First-principles data

Ca3Ga4O9 (Cmm2) by the Bethe-Salpeter equation (on r2SCAN's bands, from G0W0's gap) => calculated photon energy of the first bright exciton (counted from G0W0's gap) 4.94 eV